First-principles data

| compound | case | theory | remark | result |
|---|---|---|---|---|
| α-Al2O3 | H_{i}-La_{Al} associate, defect charge 0, electron spin 1/2, point symmetry ~C1 | HSE | this charge is never the stable one | total net spin on aluminum atoms 0.02 electrons; total net spin on hydrogen atoms 0.66 electrons; total net spin on lanthanum atoms 0.00 electrons; total net spin on oxygen atoms 0.33 electrons |
| 2H-AlN | Re_{Al} defect, +2 charge state, spin-1, near-C_3v symmetry | PBEsol on HSE06 geometries | - | total net spin on aluminum atoms 0.17 electrons; total net spin on nitrogen atoms 0.56 electrons; total net spin on rhenium atoms 1.27 electrons |